Formula & Symmetry & Case & Method & Result \\
\hline
FeNi$_{12}$Pt$_{3}$ & P4/mmm & external pressure of 4 GPa & DFT-r2SCAN & N(E) within ~0.4 eV of E$_{F}$ 1.009 states/eV per atom; spin polarization near E$_{F}$ -67.98 %; maximum atom-resolved spin moment 3.117 μ_B \\
Al$_{7}$As$_{4}$Sb$_{3}$ & R3 & +2.4% [0001] uniaxial strain & DFT-HSE06 & volume per atom 25.9 Å3/atom \\
Mo$_{6}$Nb$_{2}$Ta & C2/m & -3% [100] uniaxial strain & r2SCAN-L & calculated bandgap 0.00 eV \\
C₁₂H₈AuN₅O₃ & C2, no. 5 & +0.75% (001) biaxial strain & rVV10 & calculated bandgap 1.21 eV \\
Mn2CoNi4 & Imm2 & - & DFT-HSE06 & calculated bandgap 0.00 eV \\
In$_{2}$O & P-3m1 & - & DFT-PBEsol & calculated bandgap 0.00 eV \\
CoCuAl4 & C2/m & - & DFT-r2SCAN & volume per atom 13.3 Å3/atom \\
PdTa$_{4}$ & I4/m & external pressure of 5 GPa & DFT-r2SCAN & a 7.123 Å; c-axis length 3.357 Å; mass density 16.19 g/cc; mean nearest-neighbour distance 2.795 Å; shortest Ta–neighbor distance in the first coordination shell 2.788 Å; maximum distance from Ta to its first-shell neighbors 3.357 Å \\